Simulation summary

triclinic C32H24N2O14Rh2 (space group P-1)
functional: r2SCAN+rVV10
effective hole mass parallel to a: 0.82 m_0